Computed values

According to vdW-DF-cx, Ca2IrGaN (space group P4/mmm) (remark: without LO-TO splitting) has a maximum zone-center phonon frequency (no LO-TO splitting) of 832 1/cm.
At the r²SCAN level, K2SrMg2S4 (space group C2/m) (remark: without LO-TO splitting) shows a maximum zone-center phonon frequency (no LO-TO splitting) of 405 1/cm.